First-principles data

At the optB88-vdW level, the Al_Si defect (next to 6 Li, 1 Si and 3 Zn) in Li2ZnSi3 (Cm, #8) (1/12 substitution) (remark: doubtful: it includes the strain energy of another functional's geometry) shows a substitution energy of 0.36 eV.

At the hybrid DFT (HSE06) level, the (110) surface of stishovite (SiO2) (P42/mnm) (6.0 Å film) shows an ionization potential of 9.46 eV. When SiO2 (amorphous) is measured, the ionisation energy is 9.4 eV.

At the DFT (PBE) level, the (100) surface plane of TiTaS2 (Imm2, #44) (film 6.6 angstroms in thickness) shows a density of states within about 0.2 eV of the Fermi level of 1.054 states/eV per atom.

According to DFT-LDA, the (11-20) surface plane of ordered Cd0.5Zn0.5S (R3m, #160) (film 8.0 angstroms in thickness) has an electron affinity of 4.50 eV.